1. α-AlF3(01-12), six-coordinated site, reaction Al* + F* + Hdmae(g) → Al(dmae)* + HF(g) (dmae = 2-dimethylaminoethoxide) at a top Al atom (originally bonded to 6 F), 1.92 nm² supercell: RPBE//r2SCAN+rVV10 (remark: not checked against measurements) energy of reaction for ligand uptake 0.54 eV
2. pristine bixbyite Y2O3(111) surface, reaction YCl3(PMe3)* + PMe3(g) → YCl3(PMe3)2* at a top Y atom (originally bonded to 5 O), 1.94 nm² supercell: RPBE//r2SCAN+rVV10 (remark: not checked against measurements; a state may be metastable) energy of reaction for ligand uptake 0.52 eV
3. F-terminated m-ZrO2(-111) (18.0 F nm⁻²), reaction Zr(SCH3)2* + F* + CH3SH(g) → Zr(SCH3)3* + HF(g) at a top Zr atom (originally bonded to 6 F; already out on the surface, 6.4 Å from its lattice site), with surface reconstruction, 1.33 nm² surface cell: HSE06-D3(BJ)//r2SCAN+rVV10 (remark: not checked against measurements; a state may be metastable; includes a rearrangement of the surface; the surface has many rebuilt forms, and lower ones may exist; the surface is metastable, as it has a lower form) energy of reaction for ligand uptake 0.65 eV
4. HfF4(-111), reaction Hf(acac)* + F* + Hacac(g) → Hf(acac)2* + HF(g) at a top Hf atom (originally bonded to 6 F), 1.78 nm² supercell: rev-vdW-DF2//r2SCAN+rVV10 (remark: not checked against measurements) energy of reaction for ligand uptake -0.31 eV